We ran HSE on an O vacancy decorated with NH near the interface of amorphous Al₂O₃ on amorphous InGaZnO₄ (a-InGaZnO₄ side of interface 1, d = 1.5 Å) (remark: one site in one model; this method missed its lab check) and found that its isotropic N-14 hyperfine coupling constant of the atom with the largest spin density, charge state +1 is 34.6 MHz. We ran HSE on an O vacancy with added N near the interface of amorphous SiO2 on amorphous InGaZnO4 (3.3 Å into the amorphous InGaZnO4 from interface 1) (remark: one site in one model; this method missed its lab check) and found that its isotropic N-14 hyperfine coupling constant of the atom with the largest spin density, charge state 0 is 27.9 MHz. When defect complex of an oxygen vacancy and an added nitrogen atom near the a-Al₂O₃/a-InGaZn₄O₇ heterointerface (a-Al₂O₃ side of interface 1, d = 0.2 Å) is calculated with HSE (remark: one site in one model; this method missed its lab check), the isotropic N-14 hyperfine coupling constant of the atom with the largest spin density, charge state 0 is 22.5 MHz. When an O vacancy with 2 N in place of 2 O beside it near the interface of amorphous HfO₂ on amorphous In₂O₃ (a-HfO₂ side of interface 1, d = 2.0 Å) is calculated with HSE (remark: one site in one model; this method missed its lab check), the isotropic N-14 hyperfine coupling constant of the atom with the largest spin density, charge state +4 is 13.8 MHz.